Calculated properties

Crystal	Space group	System	Functional	Average surface energy [J/m²]	Azimuthally averaged mean surface stress (tensile > 0) [N/m]
Nd3Au3Bi4	#220	(211) slab, terminated by Bi over Nd and, on the other side, terminated by Au over Bi	r2SCAN+rVV10	1.07	1.3